At the r2SCAN+rVV10 level, Rb₂NaTlCl₆ [P2₁/c, #14] shows a V/N of 28.3 Å^3/atom.

At the r2SCAN+U level, Sr₄MnSn₃O₁₂ [Im-3m, #229] shows a principal EFG component V_zz at the Sr site of -2.13 ×10²¹ V/m², an EFG asymmetry parameter η at the Sr site of 0.00, a magnitude of e²qQ/h at the Sr site of 15.7 MHz, a highest ν_NQR(Sr) of 2.62 MHz, a principal EFG component V_zz at the Mn site of -0.007 ×10²¹ V/m² and an EFG asymmetry parameter η at the Mn site of 0.10.

At the r²SCAN level, PtAgAu₆ [P4/mmm, #123] shows a color coordinate L* of 81, an a* value of 2, a CIELAB b* of 5 and a C*_ab of 6.

At the r²SCAN level, CaIr₂AlSi [P4/nmm, #129] shows an unscreened Drude plasma energy of 4.25 eV, a lowest of the three principal unscreened plasma energies of 4.18 eV, a lowest plasmon frequency of 18.74 eV, a total solar absorptance of an opaque surface of 43 %, a light transmittance τ_v of a 10 nm layer of 25 % and a width of the hyperbolic region of 0.00 eV.

According to r²SCAN, ordered SrCuSb₀.₅P₀.₅ [P-6m2, #187] has a N(E_F) with SOC of 0.12 per eV per atom.

According to r²SCAN, La₄Pt₂In₅ [P2/m, #10] has a V/N of 27.6 Å^3/atom.

According to HSE06, Cs2Ni2RhS4 [Fmmm] has a magnitude of the largest Rh magnetic moment within atomic spheres of 0.67 Bohr magnetons.

According to r2SCAN+rVV10, Pt2Bi2Te [P21/m] has an unscreened Drude plasma energy of 3.54 eV, a lowest of the three principal unscreened plasma energies of 2.62 eV, a lowest plasmon frequency of 16.50 eV, a LSPR quality factor −ε′/ε″ (λ = 633 nm) of 0.08, a total solar absorptance of an opaque surface of 38 % and a light transmittance τ_v of a 10 nm layer of 21 %.

At the r²SCAN level, Pt2HfSn [Cmcm] shows a mean atoms-in-molecules (AIM) basin volume for Pt of 22.0 Å^3, a mean atoms-in-molecules (AIM) basin volume for Hf of 12.6 Å^3 and a mean atoms-in-molecules (AIM) basin volume for Sn of 18.8 Å^3.

At the r²SCAN level, CsTb(CO₃)₂ [C2/c, #15] (remark: 4f levels left out) shows a computed E_g of 4.89 eV.

At the r²SCAN level, the 99Ru Mössbauer spectrum of MgRuIn [Cmcm] shows a Ru Mössbauer shift δ (w.r.t. Ru metal) of -0.67 mm/s, a Ru quadrupole coupling constant of 0.35 mm/s, a principal EFG component V_zz at the Ru site of 4.50 ×10²¹ V/m² and an EFG asymmetry parameter η at the Ru site of 0.17.

At the r²SCAN level, Y₄SiTeS₂ [P2/m, #10] shows a volume-specific absorption cross-section σ_abs/V of a small sphere in H₂O (400–700 nm) of 20 μm²/μm³ and a volume-specific absorption cross-section σ_abs/V of a small sphere in H₂O (700–1350 nm) of 14 μm²/μm³.

At the r²SCAN level, Tb₂Ni₃Si₅ [Ibam, #72] shows a G of 86.0 GPa, an E of 215 GPa, a Poisson's ratio ν of 0.25, a calculated density of 7.07 g/cm3, a bulk modulus of 145 GPa and a Ranganathan–Ostoja-Starzewski anisotropy index of 0.18.

According to r²SCAN, CeNdS₃ [Pnma, #62] has an enthalpy of formation of -2.41 eV atom⁻¹.

At the r²SCAN level, Y₂PtZn₃ [Pmm2, #25] shows a color coordinate L* of 86, an a* value of -4, a CIELAB b* of 16 and a C*_ab of 16.

According to r²SCAN, Na₂Au₂Si [C2/c, #15] has an enthalpy of formation of -0.31 eV atom⁻¹.

At the r²SCAN level, CeCr₄S₈ [R-3m, #166] shows a hole effective mass in the ab plane of 2.7 m₀ and an effective hole mass along the crystallographic c axis of 12 m₀.

According to r2SCAN+rVV10, KTlB2Cl8 [R-3] has a m_e* (∥ ab) of 2.3 m₀ and a conduction-band effective mass along c of 15 m₀.

At the HSE06 level, Cs₃P₆N₁₁ [P4₁32, #213] shows a computed lowest direct bandgap of 5.49 eV and a computed fundamental gap including spin–orbit effects of 5.49 eV.

According to r²SCAN, CaIrGaSn [Cmc2₁, #36] has an unscreened Drude plasma energy of 4.49 eV, a lowest of the three principal unscreened plasma energies of 3.32 eV, a lowest plasmon frequency of 14.21 eV, a LSPR quality factor −ε′/ε″ (λ = 633 nm) of 0.22, a total solar absorptance of an opaque surface of 44 % and a light transmittance τ_v of a 10 nm layer of 36 %.

At the r²SCAN level, CaNiPN [P4/nmm, #129] shows a V/N of 13.4 Å^3/atom.

At the r²SCAN level, SrAg3In4 [P4/mmm] shows a magnitude of e²qQ/h at the In site of 57.2 MHz and a highest ν_NQR(In) of 8.89 MHz.

According to r²SCAN, SmNiGa₄ [Cmcm, #63] has an elastic modulus c11 of 174 GPa, an elastic modulus c12 of 51.0 GPa, an elastic modulus c13 of 75.7 GPa, an elastic modulus c22 of 168 GPa, an elastic modulus c23 of 54.1 GPa and an elastic modulus c33 of 154 GPa.

According to r²SCAN, RbNaO [P4/nmm] has a hole effective mass in the ab plane of 3.5 m₀ and an effective hole mass along the crystallographic c axis of 6.2 m₀.

At the r2SCAN+rVV10 level, C₅H₉N₉O₂S [P-1, #2] shows a density of states effective mass for electrons of 4.9 m₀, an effective density of states at the conduction band edge at 300 K of 2.8e+20 per cm³, a spacing of the two lowest CBs of 0.04 eV, an effective hole mass of 5.3 m₀, a hole DOS mass m_dh of 6.0 m₀ and an effective density of states in the valence band at 300 K of 3.7e+20 per cm³.

At the r2SCAN+U level, AgMgPuCl₆ [P-31c, #163] shows a depth of the opposite-spin VBM below the overall VBM of 0.70 eV and an absolute difference between majority- and minority-spin CBM energies of 1.43 eV.

At the r²SCAN level, Ba2Pd3Sn5 [Ibam] shows an avg. Bader charge (Ba) of 1.25 e, an avg. Bader charge (Pd) of -0.83 e and an avg. Bader charge (Sn) of 0.00 e.

At the r²SCAN level, NdCuAl₃ [I4mm, #107] shows a V/N of 18.9 Å^3/atom.

According to r²SCAN, Zr₂Rh₅InB₂ [P4/mbm, #127] has a magnitude of e²qQ/h at the In site of 91.4 MHz, a highest ν_NQR(In) of 15.2 MHz, a principal EFG component V_zz at the B site of -0.42 ×10²¹ V/m², an EFG asymmetry parameter η at the B site of 0.62, a magnitude of e²qQ/h at the B site of 0.408 MHz and a highest ν_NQR(B) of 0.217 MHz.

At the r2SCAN+U level, CoTiV₄O₁₂ [C2, #5] shows a mean Co spin moment together with the spin it induces in its surroundings of 3 Bohr magnetons.

At the r²SCAN level, Sr₂CaO₃ [P-3m1, #164] shows a G of 64.3 GPa, an E of 159 GPa, a Poisson's ratio ν of 0.23, a calculated density of 4.55 g/cm3, a bulk modulus of 99.9 GPa and a Ranganathan–Ostoja-Starzewski anisotropy index of 0.03.

At the r²SCAN level, Au₆Zn₂In [C2/m, #12] shows a magnitude of e²qQ/h at the In site of 226 MHz and a highest ν_NQR(In) of 37.4 MHz.